Simulation summary

Al in place of N in a stack of (001) monoclinic HfO2 between (111) TiN electrodes, topmost electrode plane facing the oxide at interface 1, 6 Ti ligands, N_s = 6.3×10¹³ cm⁻² by r2SCAN meta-GGA (remark: one site in one model; the defect moves or rebonds away from this site; not checked against measurements) → formation energy at the electrode's Fermi level (against fcc Al and N2 molecules) 6.02 eV